DFT results

Holes in La2AlN3 [C2/c] was studied in HSE06 + SOC, where its Seebeck coefficient at 900 K (doping 1e+18 per cm³) equals 776 μV/K, its Seebeck coefficient at 900 K (doping 1e+19 per cm³) equals 578 μV/K, its Seebeck coefficient at 900 K (doping 1e+20 per cm³) equals 380 μV/K and its Seebeck coefficient at 900 K (doping 1e+21 per cm³) equals 193 μV/K. Within r2SCAN, rhombohedral Zn2In2O5 [R3m, #160] (remark: has imaginary modes) is found to have a most imaginary phonon frequency of -30 cm-1, a highest phonon frequency of 743 cm-1 and a highest longitudinal phonon frequency at gamma of 728 cm-1.